DFT results

1. Ag8MnSb7S8 [P1, #1]: r2SCAN+rVV10 calculated VBM–CBM gap 0.00 eV
2. Cd4ZnTe5 [R3m]: G0W0 with spin-orbit coupling calculated VBM–CBM gap 1.52 eV; vs measured: Cd0.8Zn0.2Te (alloy, F-43m): optical gap 1.57 eV (300 K, transmission cut-on energy, optical transmission)
3. LaRh3 [P63/mmc, #194]: r2SCAN meta-GGA calculated VBM–CBM gap 0.00 eV; vs measured: band gap 0 eV (CeNi3 type, a metal, no gap)
4. α-CdSO4 [Pmn21, #31]: HSE06 hybrid DFT calculated VBM–CBM gap 5.33 eV